First-principles data

Calculations on a neutral vacancy on the Te sublattice (site 3 of 5) in Bi3SbSTe5 (space group Cm, No. 8) (30-atom cell) with HISS yield a theoretical largest energy gap near the Fermi level of 0.459 eV and a theoretical energy gap between occupied and unoccupied states of 0.348 eV.

With DD-RSH-CAM, we obtain for a neutral vacancy on the F sublattice in LiSrCuF6 (space group P312, No. 149) (27-atom cell) a theoretical largest energy gap near the Fermi level of 8.383 eV, a theoretical energy gap between occupied and unoccupied states of 8.383 eV, a total spin moment ms of the cell of 5 μB and a largest local magnetic moment (spin contribution) of 1.619 μB.

Calculations on SrGeP2 (space group I-42d, No. 122) with DFT-LDA yield a theoretical largest energy gap near the Fermi level of 0.558 eV and a theoretical energy gap between occupied and unoccupied states of 0.558 eV.

With HSE06 hybrid DFT, we obtain for IrAsTe (space group Pmn21, No. 31) a theoretical largest energy gap near the Fermi level of 0.621 eV and a theoretical energy gap between occupied and unoccupied states of 0.621 eV.

Calculations on MgCd2Zn5O8 (space group Pm, No. 6) with HSE06 hybrid DFT yield a theoretical largest energy gap near the Fermi level of 1.871 eV and a theoretical energy gap between occupied and unoccupied states of 1.871 eV.

With DFT-LDA, we obtain for Cl incorporated on the Se sublattice (site 3 of 5) in HfZr4Se10 (space group C2/m, No. 12) (1 in 30) a theoretical largest energy gap near the Fermi level of 0.332 eV and a theoretical energy gap between occupied and unoccupied states of 0.000 eV.

Calculations on Ag incorporated on the Li sublattice in LiH2AsOF6 (space group Imma, No. 74) (1 in 4) with DD-RSH-CAM yield a theoretical largest energy gap near the Fermi level of 9.779 eV and a theoretical energy gap between occupied and unoccupied states of 9.779 eV.

Calculations on CaWO4 (calcium tungstate) (space group I41/amd, No. 141) with optB88-vdW yield a theoretical largest energy gap near the Fermi level of 4.486 eV and a theoretical energy gap between occupied and unoccupied states of 4.486 eV.